Calculated properties

DFT (r2SCAN) predicts that Ta-site Zr (Zr_Ta) in TaNb2Mo3 (space group Cmm2, orthorhombic) (1 in 4) has a substitutional energy of 0.73 eV.
MACE-MPA-0 (machine-learned potential) predicts that In-site Mg (Mg_In) in SrScPt2In (space group I-4m2, tetragonal) (1 in 5) has a substitutional energy of -0.13 eV.
DFT (r2SCAN) gives Cu-site Zn (Zn_Cu) (site 1 of 2) in Ti2IrNiCu2Al2 (space group P-4m2, tetragonal) (1 in 8) a substitutional energy of 0.11 eV.
HSE06+D3(BJ) predicts that Se-site As (As_Se) (site 4 of 5) in Hf2Zr2S3Se5 (space group P1, triclinic) (1 in 10) (remark: doubtful: it includes the strain energy of another functional's geometry) has a substitutional energy of 2.43 eV.
DFT (r2SCAN) predicts that Ir-site Ag (Ag_Ir) (4-fold site) in La2Ir3CuP4 (space group C222, orthorhombic) (1 in 9) has a substitutional energy of 0.30 eV.
DFT (PBEsol) gives Sb-site Bi (Bi_Sb) (13-fold site) in Ti2Fe3Sb2 (space group R3m, rhombohedral) (1 in 8) a substitutional energy of 1.54 eV.
DFT (PBEsol) gives Na substituting for Ca in CaHfPd6 (space group P4/mmm) (1 in 4) a substitutional energy of 2.18 eV.
DFT-LDA predicts that Al-site Fe (Fe_Al) in L10 TiAl (1 in 16) (remark: doubtful: it includes the strain energy of another functional's geometry) has a substitutional energy of 0.44 eV.
PET-OMAD-S (machine-learned potential) predicts that S-site Se (Se_S) in a sheet of InBiS (1 in 12) has a substitutional energy of 0.08 eV.
DFT (PBEsol) gives Ge-site Co (Co_Ge) in chalcopyrite ZnGeP2 (space group I-42d, tetragonal) (1 in 8) a substitutional energy of 1.00 eV.
rev-vdW-DF2 predicts that Al substituting for B in HfB2 (space group P-3m1) (1 in 36) (remark: doubtful: it includes the strain energy of another functional's geometry) has a substitutional energy of 3.76 eV.
MACE-MPA-0 (machine-learned potential) gives Ge-site In (In_Ge) in rhombohedral GeTe (1 in 27) a substitutional energy of -0.28 eV.
hybrid DFT (HSE06) predicts that Hf substituting for Sc (6-fold site) in Sc8C3NS3 (space group R-3m) (1 in 16) has a substitutional energy of 0.14 eV.
DFT (PBEsol) predicts that Cu substituting for Mg in Mg2AuIn (space group P4/mmm) (1 in 16) has a substitutional energy of 0.97 eV.
hybrid DFT (HSE06) gives Pb-site Ge (Ge_Pb) (6-fold site) in Pb2O3 (space group R-3, rhombohedral) (1 in 16) (remark: doubtful: it includes the strain energy of another functional's geometry) a substitutional energy of -2.67 eV.
PBEsol+D3(BJ) predicts that As substituting for Se (site 3 of 7) in In2Ga6Se7S (space group P3m1) (1 in 21) (remark: doubtful: it includes the strain energy of another functional's geometry) has a substitutional energy of 1.42 eV.